First-principles data

Compound & Symmetry & System & Theory & Remark & Result \\
\hline
LaTi0.25Cr0.75O3 & Pnma & random alloy & r2SCAN+U & - & alloy formation energy relative to the end members 3.4 meV per atom; alloy interaction parameter 0.090 eV per shared site; spin magnetisation per atom 0.00 Bohr magnetons per atom; density 6.58 g/cm^3; V/V$_{Vegard}$ − 1 0.1 % \\
C$_{1-x}$Sn$_{x}$ (x = 0.067) & Fd$\bar{3}$m & substitutionally disordered alloy & r²SCAN & Its mixing energy is beyond any such alloy's, so the calculation probably failed & alloy formation energy relative to the end members 734.3 meV per atom; alloy interaction parameter 11.801 eV per shared site; density 4.64 g/cm^3; V/V$_{Vegard}$ − 1 2.9 % \\